1. TiN(111) slab with NH groups filling all the positions that would continue the N sublattice, reaction Ru(dmbd)(CO)3 → Ru(dmbd)(CO)2* + CO (Ru(dmbd)(CO)3 = tricarbonyl(2,3-dimethylbutadiene)ruthenium), 0.93 nm² cell, gas at 10 Pa: transition-state theory on rev-vdW-DF2//r2SCAN+rVV10 (remark: this method missed its lab check on sticking probabilities; a product has no bond to the surface, and might desorb; the saddle may be that of another motion) common logarithm of the rate coefficient for the reverse process (per second) at 250 °C 9.9
2. amorphous HfO2 with 6.7 OH per nm², reaction [C5H7O2]* + HfCpCl3 → Cl* + [C5H7O2]Hf(C5H5)Cl2* (HfCpCl3 = trichloro(cyclopentadienyl)hafnium) at a full inhibitor layer of acetylacetone (enol) (bound by Hacac + OH* → C5H7O2* + H2O; 3.3 per nm²), 1.19 nm² cell, gas at 10 Pa: transition-state theory on ωB97M-V//r2SCAN+rVV10 (remark: not checked against measurements; from a constrained structure, not a true saddle; in the adsorbed product the ligand only bridges to the surface; one patch of a glass that a learned potential made; the true top may be higher; with estimated vibrations) common logarithm of the rate coefficient for the reverse process (per second) at 250 °C 3.0
3. clean W(110), reaction [C5H7O2]* + WF6 → F* + [C5H7O2]WF5* at a full inhibitor layer of acetylacetone (enol) (bound by Hacac → C5H7O2* + ½ H2; 2.7 per nm²), 1.48 nm² cell, gas at 10 Pa: transition-state theory on optB88-vdW//r2SCAN+rVV10 (remark: not checked against measurements; with estimated vibrations) common logarithm of the rate coefficient for the reverse process (per second) at 400 °C 4.9